Computed values

Task: estimate the PBEsol result for Al on the Sn site in rhombohedral Sn2HgSr4 in R-3m, #166 (1-in-8 replacement) (remark: doubtful).
Answer: net spin magnetisation per cell 0.451 Bohr magnetons and largest single-site spin moment (m_max) 0.096 Bohr magnetons

Q: What does r²SCAN+rVV10 give for Rh substituting for Mg in MgSiO3 post-perovskite in Cmcm (1 in 12)?
A: The net spin magnetisation per cell is 1 Bohr magnetons and the largest single-site spin moment (m_max) is 0.704 Bohr magnetons.

Q: What does rSCAN give for As on the S site (site 4 of 5) in trigonal Sn2Zr2S5Se3 in P3m1, #156 (1-in-20 replacement)?
A: The net spin magnetisation per cell is 1 Bohr magnetons and the largest single-site spin moment (m_max) is 0.272 Bohr magnetons.

Q: What does AM05 give for a neutral H interstitial defect in trigonal InCdRbCl6 in P312, #149 (27-atom host supercell)?
A: The net spin magnetisation per cell is 1 Bohr magnetons and the largest single-site spin moment (m_max) is 0.441 Bohr magnetons.

Q: What does r2SCAN give for Cd substituting for Tl in LuTlS2 in R-3m (1 in 7)?
A: The net spin magnetisation per cell is 0.998 Bohr magnetons and the largest single-site spin moment (m_max) is 0.294 Bohr magnetons.

Q: What does PBEsol give for F substituting for O (5-fold site) in Cs3ReO4 in Imm2 (1 in 16)?
A: The net spin magnetisation per cell is 1 Bohr magnetons and the largest single-site spin moment (m_max) is 0.409 Bohr magnetons.

Task: estimate the r²SCAN+D3(BJ)-ATM result for S on the F site (6-fold site) in K2NiF4-type ZnK2F4 (1-in-20 replacement).
Answer: net spin magnetisation per cell 1 Bohr magnetons and largest single-site spin moment (m_max) 0.596 Bohr magnetons

Task: estimate the PBEsol result for a neutral N interstitial in Ca2VN3 in Cmc21 (36-atom cell).
Answer: net spin magnetisation per cell 1 Bohr magnetons and largest single-site spin moment (m_max) 0.230 Bohr magnetons

Q: What does PBEsol give for Rh on the Fe site in cubic FeCo in Pm-3m, #221 (1-in-16 replacement) (remark: doubtful)?
A: The net spin magnetisation per cell is 68.68 Bohr magnetons.

Q: What does PBEsol give for Sb on the Zn site in triclinic ZnBaP2O7 in P-1, #2 (1-in-4 replacement)?
A: The net spin magnetisation per cell is 1 Bohr magnetons and the largest single-site spin moment (m_max) is 0.247 Bohr magnetons.

Task: estimate the r²SCAN+rVV10 result for the neutral Ca vacancy (site 1 of 3) in monoclinic CoCa5O6 in C2/m, #12 (36-atom host supercell).
Answer: net spin magnetisation per cell 11 Bohr magnetons and largest single-site spin moment (m_max) 2.927 Bohr magnetons

Q: What does PBEsol give for the neutral Mn vacancy in cubic Zn4MnZr in F-43m, #216 (24-atom host supercell) (remark: doubtful)?
A: The net spin magnetisation per cell is 2.019 Bohr magnetons.

Q: What does PBEsol give for Er on the Y site (14-fold site) in hexagonal NiY8 in P-62m, #189 (x_Er = 6.25%) (remark: doubtful)?
A: The net spin magnetisation per cell is 2.265 Bohr magnetons.

Task: estimate the r2SCAN result for In on the W site in tetragonal WO3 in P-421m, #113 (1-in-8 replacement).
Answer: net spin magnetisation per cell 3 Bohr magnetons and largest single-site spin moment (m_max) 0.803 Bohr magnetons

Q: What does r²SCAN+D3(BJ) give for P on the S site (site 2 of 3) in monoclinic Pt2V2S3Se5 in Cm, #8 (1-in-6 replacement)?
A: The net spin magnetisation per cell is 3.013 Bohr magnetons and the largest single-site spin moment (m_max) is 1.170 Bohr magnetons.

Task: estimate the rev-vdW-DF2 result for P on the S site (next to 6 Sr) in tetragonal CaSr3S4 in P4/mmm, #123 (1-in-16 replacement).
Answer: net spin magnetisation per cell 1.001 Bohr magnetons and largest single-site spin moment (m_max) 0.291 Bohr magnetons

Q: What does N12 give for Co substituting for Cu in stannite Cu2CdSnS4 in I-42m (1 in 8)?
A: The net spin magnetisation per cell is 2.074 Bohr magnetons and the largest single-site spin moment (m_max) is 1.778 Bohr magnetons.

Q: What does optB86b-vdW give for Fe on the Mn site (8-fold site) in tetragonal Mn3WTi2 in P4/mmm, #123 (x_Fe = 8.33%)?
A: The net spin magnetisation per cell is 0.086 Bohr magnetons and the largest single-site spin moment (m_max) is 0.028 Bohr magnetons.

Task: estimate the PBEsol result for a neutral Ga-on-P antisite defect (site 2 of 2) in orthorhombic Ga5InP2As4 in Pmm2, #25 (24-atom host supercell) (remark: doubtful).
Answer: net spin magnetisation per cell 0.219 Bohr magnetons and largest single-site spin moment (m_max) 0.037 Bohr magnetons

Q: What does mBEEF give for C on the N site (6-fold site) in orthorhombic ZnMg5N4 in Pmmn, #59 (1-in-16 replacement)?
A: The net spin magnetisation per cell is 1 Bohr magnetons and the largest single-site spin moment (m_max) is 0.319 Bohr magnetons.

Q: What does PBEsol give for Ag on the Si site (site 1 of 2) in orthorhombic SiO2 in Ibam, #72 (1-in-18 replacement)?
A: The net spin magnetisation per cell is 1 Bohr magnetons and the largest single-site spin moment (m_max) is 0.150 Bohr magnetons.

Q: What does PBEsol+SOC give for Pd on the Ca site in brownmillerite-type Al2Ca2O5 (1-in-8 replacement)?
A: The net spin magnetisation per cell is 1.987 Bohr magnetons, the largest single-site spin moment (m_max) is 1.213 Bohr magnetons and the maximum absolute site-resolved orbital moment m_orb is 0.198 Bohr magnetons.

Task: estimate the TM result for Se substituting for Cl in CsYSnCl6 in P312 (16.7% Se).
Answer: net spin magnetisation per cell 1 Bohr magnetons and largest single-site spin moment (m_max) 0.295 Bohr magnetons

Task: estimate the HSE06 result for Zr on the Nb site in orthorhombic perovskite NbKO3 (1-in-8 replacement) (remark: doubtful).
Answer: net spin magnetisation per cell 1 Bohr magnetons